DFT results

Pm3Pd20P6 (Fm-3m, no. 225) by isotropic Eliashberg theory in r²SCAN → isotropic Eliashberg Tc (r2SCAN) 1.3 K
CuFeTeSe (Pmm2) by DFT-HSE06 → calculated band gap 0.8 eV
Cs4RbSiBiAs2 (P21/m), (101) surface by DFT-r2SCAN (remark: perhaps lowered by a distortion) → surface formation energy 0.1 J/m^2
Cu3In2AlO6 (P63/mcm) by r²SCAN+U → shear modulus 51 GPa, modulus of elasticity 137 GPa
Ta2CBi2S2 (R-3m) by vdW-DF3-opt2 → net magnetic moment μ 0.0 Bohr magnetons per atom
Pt5P5HS5Cl2 (Cc) by DFT-r2SCAN → bulk modulus K 39 GPa
InGeS (P-3m1, no. 164) by r²SCAN+rVV10 → heat of formation -0.5 eV per atom
Cs2HgSnTe4 (I-42m, no. 121), temperature: 300 by Boltzmann equation in PET-MAD, on a structure that the potential relaxed and DFT didn't → Tr(κL)/3 at 300 K (BTE, ML interatomic potential) 0.55 W m-1 K-1, largest principal value of the lattice thermal conductivity tensor at 300 K (machine learning interatomic potential, phonon BTE) 0.85 W m-1 K-1, lattice thermal conductivity along the least conductive direction at 300 K (BTE, machine-learned potential) 0.40 W m-1 K-1, κL,max/κL,min at 300 K (MLIP, BTE) 2.13, Tr(κL)/3 of the isotope-pure crystal at 300 K from the phonon Boltzmann equation with an ML interatomic potential 0.55 W m-1 K-1, mean relative phonon linewidth at 300 K (BTE, machine-learning potential) 4.88 %
D022 TaPt3 (116) (I4/mmm, no. 139) by DFT-r2SCAN → work function φ 4.8 eV
Na6Zn5Mo11N22 (P3m1) by r²SCAN+rVV10 → shear modulus 102 GPa, modulus of elasticity 262 GPa
Cs4Zn2PbSn (Pmmn, no. 59) by DFT-HSE06 → net magnetic moment μ 0.0 Bohr magnetons per atom
Na4NpO5 (I4/m) by r²SCAN+U → shear modulus 40 GPa, modulus of elasticity 96 GPa
Rh3InBi2 (P-6c2, no. 188) by rev-vdW-DF2 → average volume per atom 21 Å³ per atom
Tl2SrF4 (I4/mmm, no. 139) by DFT-HSE06 → calculated band gap 4.3 eV
CaGaC3 (001) (Pmmm, no. 47) by DFT-r2SCAN → work function φ 2.7 eV
Li2Ta3S6 (P63/mcm) by r²SCAN with the coupling to phonons → Sommerfeld constant γ from r2SCAN 10.34 mJ/(mol K²)